Simulation summary

At the r2SCAN meta-GGA level, Mn7Ga2O6 [C2/m, monoclinic] shows a mean radius of the first coordination shell around the manganese site of 2.051 Å.